Simulation summary

1. orthorhombic K$_2$Zn$_3$Se$_4$ (potassium zinc selenide) (Ibam, No. 72): r²SCAN binding energy of a hydrogen-like donor 31.4 meV, orbital radius of a hydrogen-like donor 21.1 Å, static permittivity that screens a point charge 11.0
2. (011) monoclinic Cd$_2$NiTeO$_6$ surface (P2$_1$/c, No. 14): r2SCAN+rVV10 (remark: about 1.3 eV more on a face of like energy) semilocal electron affinity 4.35 eV, semilocal ionisation energy 5.81 eV
3. (110) cubic Ta-Os compound TaOs$_3$ surface (Pm$\bar{3}$m, No. 221): r²SCAN surface energy 3.12 J/m2
4. Co16Ru47Hg (Cm): r²SCAN density 11.88 g/cm³, energy above competing phases 157 meV/atom, cohesive energy 5.66 eV/atom, states at Fermi level 0.95 per eV per atom